* gaseous MnBr(CO)5⁺, doublet, cation of: bromopentacarbonylmanganese: B2GP-PLYP-D3(BJ)//ωB97X-D3(BJ) (remark: a ground state's spin is unsure) electronic energy of the sextet relative to the doublet 0.21 eV